Calculated properties

When a Ga atom (with a share of the trapped electrons; neighbours O at 1.86, 1.86 and 1.87 Å; nearest metal Zn at 2.53 Å; 1.71 Å from the defect) at an O vacancy with one H 2.1 Å away (charge -1; as H on metal; the missing O was bonded to 1 Ga and 3 Zn; the metals nearest to the vacant site are Ga at 1.7 Å, Zn at 1.8 Å, Zn at 2.0 Å, Zn at 2.6 Å and Zn at 2.7 Å) in amorphous InGaZnO4 quenched at 270 K/ps is calculated with r²SCAN ΔSCF (remark: not checked against measurements; a learned potential made the glass; it may ionize in a larger cell; metals trap two of the electrons, and in HSE06 such forms are almost never as stable as charge +1; includes a lasting rearrangement of the glass; without the cell's charged background, about 0.2 eV higher per unit of positive charge), the core-level Ga 2p binding-energy shift (relative to its element's mean in the defect-free film) is -1.40 eV.